- B11 TiAu (P4/nmm): r2SCAN0 energy of formation -0.42 eV/atom
- AlTi₄N₃ (P6₃/mmc): r2SCAN0 energy of formation -1.64 eV/atom
- C54 TiSi₂ (Fddd): r2SCAN0 energy of formation -0.54 eV/atom; vs measured: formation enthalpy -42.9 kcal/mol (orthorhombic)
- CaYB (Cmcm): r²SCAN energy of formation -0.24 eV/atom
- TiMn (Fd3̄m): r²SCAN energy of formation -0.11 eV/atom
- VCo₃ (P6₃/mmc): vdW-DF3-opt2 energy of formation -0.21 eV/atom
- Na₂Ti₂Sb₂O (I4/mmm): r2SCAN0 energy of formation -1.35 eV/atom
- MgZr₂C (R3m): r²SCAN energy of formation -0.53 eV/atom
- Sc₅ZrC₄ (C2/m): r²SCAN energy of formation -0.67 eV/atom
- Cr₃Ni₁₃ (Amm2): r²SCAN energy of formation 0.04 eV/atom
- PuNCl (R3̄m): r2SCAN+rVV10 energy of formation -1.97 eV/atom
- SnBi2Po4 (R-3m): r2SCAN+rVV10 energy of formation -0.16 eV/atom